Simulation summary

Q: What does DFT (PBEsol) give for MnRh2Ti [Fm-3m] (using the MnRh2Ga cell parameters)?
A: The lowest optical phonon at the zone centre (negative if imaginary) is 206.2 cm⁻¹.

Q: What does DFT (r2SCAN) give for Mg6Bi2N [Fm-3m]?
A: The lowest optical phonon at the zone centre (negative if imaginary) is 69.88 cm⁻¹.